According to DFT (r2SCAN), SnRuMg2 (P63/mmc) has a volume of 19.3 Å³/atom.

According to hybrid DFT (HSE06), Al2Ni3PdHf2 (P3m1) has a calculated band gap of 0.00 eV.

According to r2SCAN+rVV10, a sheet of Pb4O2SBr2 (C2/m) (2 layers) has a hole mass (harmonic mean over directions) of 1.087 m_e.

At the hybrid DFT (HSE06) level, a neutral missing Y atom (v_{Y}) in WYN3 (R3c) (periodic cell with 40 atoms) shows a calculated widest gap near the Fermi level of 1.412 eV, a calculated gap between filled and empty levels of 0.616 eV, a net spin moment of the cell of 3 μB and a largest spin moment on one atom of 0.512 μB.

According to hybrid DFT (HSE06), InY2N(001) (Cmcm) (film thickness 4.8 Å) (remark: doubtful: it includes the strain energy of another functional's geometry) has a surface energy of 0.98 J/m2.

At the DFT (r2SCAN) level, ZnAg2La3(110) (P4/mmm) (film thickness 10.6 Å) shows a work function of 2.87 eV.

At the DFT (PBEsol) level, strontium nickelate (P63mc) shows a lowest optical phonon at the zone centre (negative if imaginary) of 87.12 cm⁻¹.

According to DFT (r2SCAN), InCdRbCl6 (P312) has a calculated widest gap near the Fermi level of 4.255 eV and a calculated gap between filled and empty levels of 4.255 eV.

According to PET-OMat-S (machine-learned potential), a neutral missing As atom (v_{As}) (site 3 of 5) in Al3In3As5Sb (P3m1) (36-atom supercell, referenced to the pure elements) has a defect formation energy of 2.27 eV.

According to DFT (PBEsol), PtCo2(110) (I4/mmm) (film thickness 9.3 Å) has a surface energy of 2.60 J/m2.

According to r2SCAN+D3(BJ)-ATM, a neutral V vacancy (site 4 of 4) in V8GaC4 (P-1) (26-atom cell, from the pure elements) (remark: doubtful: it includes the strain energy of another functional's geometry) has a defect formation energy of 4.07 eV.

At the DFT (r2SCAN) level, ordered BaSe0.5Te0.5(010) (Pmmn) (film thickness 6.8 Å) shows an ionization energy of 4.36 eV.